DFT results

According to DFT (PBE), SiPb (P63/mmc, no. 194) (remark: doubtful) has an average v_F of 9.793 10⁵ m/s.

According to RPBE+SOC, Mg2Bi (P6/mmm, no. 191) has an average v_F of 7.368 10⁵ m/s.

According to r2SCAN+D4, Au3Cu (Pm-3m, no. 221) (+1% uniaxial strain along [001]) has an average v_F of 8.937 10⁵ m/s, an elastic strain energy of 0.284 meV per atom and a stress along the uniaxial loading direction (positive for tension) of 0.664 GPa.

According to rSCAN, TaTiRu2 (P4/mmm, no. 123) has an average v_F of 3.432 10⁵ m/s.